SnSiO4 (C2, No. 5)
functional: MACE-MPA-0 (machine-learned potential)
incompressibility: 21 GPa

BaSrHfTiO6 (Pmmm)
functional: MACE-MPA-0 (machine-learned potential)
incompressibility: 165 GPa

AlInGa2S6 (R3, No. 146)
functional: PET-OMat-S (machine-learned potential)
incompressibility: 79 GPa

InGaS2 (P3m1, No. 156)
functional: PBE+D3(BJ)
incompressibility: 32 GPa

Ge7C (P-43m, No. 215)
functional: GFN1-xTB (tight binding)
incompressibility: 84 GPa

CsK3Hg4Sb4 (P2/m, No. 10)
functional: PBEsol+D3
remark: doubtful: it relaxed to a cell whose proportions differ from the given one's by over 8%
incompressibility: 26 GPa

CoNi3Si8 (Pm-3m, No. 221)
functional: PBE
incompressibility: 151 GPa

TaSiC2 (R3m, No. 160)
functional: PBEsol
incompressibility: 210 GPa